GeMo5Nb6 in Immm
functional: PBEsol
Debye temperature from elastic constants: 381.3 K

ZrTaIr2 in P4/mmm, (110) surface, 4.2 Å film
functional: r2SCAN
specific surface energy: 2.25 J/m^2

AlNiSc2 in P4/mmm
functional: r2SCAN
enthalpy of formation: -0.50 eV atom⁻¹

Pb4SSe3 in P-1, Sb_S, substitution level 1/4
functional: PET-OMAD-S (machine-learned potential)
ΔE_sub: 1.52 eV